DFT results

Ir(CH2CH) on Ir(100) | rev-vdW-DF2 | shortest Ir-Ir bond length at the adsorbate/surface interface 2.51 Å | shortest interfacial C–Ir bond, adsorbate C to surface Ir 2.05 Å | longest iridium-carbon bond length in the adsorbate 2.17 Å | longest carbon-hydrogen bond length in the adsorbate 1.10 Å | d(C–C) in the adsorbate 1.42 Å